SevenNet-0 (machine-learned potential) run on ordered Rb₀.₂₅Li₀.₇₅GaH (Pm) (remark: doubtful: it relaxed to a cell whose proportions differ from the given one's by over 8%; without LO-TO splitting) finished: maximum zone-center phonon frequency (no LO-TO splitting) = 1328 cm-1
PET-OMat-S (machine-learned potential) run on Sc8Co4SnSb3 (Cm) (remark: without LO-TO splitting) finished: maximum zone-center phonon frequency (no LO-TO splitting) = 269 cm-1
PET-MAD-S 1.6 (machine-learned potential) run on Be₂Hf (P6/mmm) (remark: without LO-TO splitting) finished: maximum zone-center phonon frequency (no LO-TO splitting) = 583 cm-1
PET-OMat-S (machine-learned potential) run on ordered Ta₂.₅Nb₀.₅CAs (Amm2) (remark: without LO-TO splitting) finished: maximum zone-center phonon frequency (no LO-TO splitting) = 720 cm-1
PET-OMat-S (machine-learned potential) run on Mn₂B₃ (P6₃/mmc) (remark: without LO-TO splitting) finished: maximum zone-center phonon frequency (no LO-TO splitting) = 802 cm-1
MACE-MPA-0 (machine-learned potential) run on MgTaCo₄Ga₂ (P4/mmm) (remark: without LO-TO splitting) finished: maximum zone-center phonon frequency (no LO-TO splitting) = 318 cm-1
BLYP run on WNbPt2 (Cmmm) (remark: without LO-TO splitting) finished: maximum zone-center phonon frequency (no LO-TO splitting) = 180 cm-1
PET-OMAD-S (machine-learned potential) run on Rh₂Pd₃Pt₃ (C222) (remark: without LO-TO splitting) finished: maximum zone-center phonon frequency (no LO-TO splitting) = 231 cm-1